Computed values

LDA predicts that Cd2Si2PSbAs2 [C2] (+1% uniaxial strain along [010]) has a mean atomic volume of 23.7 Å³/atom.

r²SCAN predicts that ordered Sn0.2Ge0.8 [R3m, No. 160] (under 1.5 GPa pressure) has a mean atomic volume of 24.7 Å³/atom.

SCAN0 predicts that LiNaTeO4 [I-4, No. 82] has a computed minimum direct band gap of 6.076 eV.

r²SCAN predicts that ordered Si0.5Sn0.5 [Cm, No. 8] (under 6 GPa pressure) has a mean atomic volume of 24.8 Å³/atom.

SCAN gives Li3Te2 [P4mm, No. 99] a computed E_gap of 0.00 eV.

PBEsol predicts that Sr2KO6I [R-3, No. 148] has an elastic Debye temperature θD of 306.9 K.

r²SCAN predicts that In5As3Sb2 [I-4m2] has a mean atomic volume of 31.1 Å³/atom.

PBEsol predicts that In2Zr4BC [P-3m1, No. 164] has an intrinsic resistivity at 300 K of 31.7 μΩ·cm.

PBEsol predicts that ScAgNiSn [F-43m] has an elastic stiffness c44 of 58.99 GPa, a polarization-averaged intraband plasma energy of 3.767 eV, a directionally averaged resistivity–mean free path product of 16.59 10⁻¹⁶ Ω m² and a νH of 0.391.

r²SCAN gives CoNi3Al8 [Pm-3m] an enthalpy of formation of -0.39 eV per atom.

r²SCAN+D3(BJ)-ATM predicts that LuYH4 [P4/mmm, No. 123] (m/n superlattice, m = 1, n = 1) has a product of resistivity and electron mean free path along the c direction of 14.98 10⁻¹⁶ Ω m².

r²SCAN predicts that RbCrS2 [R3m] (remark: without LO-TO splitting) has a highest-frequency Γ mode without LO–TO splitting of 332 cm⁻¹.

SCAN0 predicts that Ga3AlP4 [Pmm2] has a computed E_gap of 3.07 eV.

PBEsol gives InSrP [P3m1, No. 156] an electron band mass of 0.28 m_e.

PET-OMAD-S (machine-learned potential) predicts that In4NAs3 [Amm2, No. 38] has a lowest ω_opt(Γ) (< 0 if imaginary) of 20.35 cm⁻¹.

r²SCAN+SOC gives InGaB2As4 [Amm2] (remark: doubtful: the gap is so narrow that the bands may be inverted) an electron band mass of 0.23 m_e.

PBEsol predicts that InGa2As3 [P63mc] (remark: doubtful) has a c-axis lattice thermal conductivity at 300 K of 11.38 W m⁻¹ K⁻¹.

r²SCAN gives RhNaK2I4Br2 [C2/m, No. 12] a mean atomic volume of 37.8 Å³/atom.

PBEsol predicts that Au5AgAl [P4/mmm] (remark: without LO-TO splitting) has a highest-frequency Γ mode without LO–TO splitting of 325 cm⁻¹.

PBEsol gives MoPt2 [Immm] (-1.6% biaxial strain in the (100) plane) (remark: without LO-TO splitting) a highest-frequency Γ mode without LO–TO splitting of 199 cm⁻¹.

PBEsol predicts that In2GdRbI6 [R3, No. 146] has a lowest ω_opt(Γ) (< 0 if imaginary) of 23.61 cm⁻¹.

PBEsol gives CSi5 [Imm2, No. 44] an enthalpy of formation of 0.12 eV per atom.

r²SCAN predicts that TiNi2Cu [I-4m2] has an enthalpy of formation of -0.33 eV per atom.

r²SCAN gives TiAg4Te4 [I-42m, No. 121] (-1.5% biaxial strain parallel to (110)) a lowest ω_opt(Γ) (< 0 if imaginary) of 28.22 cm⁻¹, an average high-frequency dielectric constant of 9.427 and a long-wavelength refractive index n∞ averaged over polarisation directions of 3.070.